DFT results

Compound & Space group & System & Functional & Remark & Substitution energy E_sub [eV] \\
\hline
WMoSe2Te2 & P3m1 & Ta substituting for W, 1 in 4 & DFT-r2SCAN & doubtful: it includes the strain energy of another functional's geometry & -0.9 \\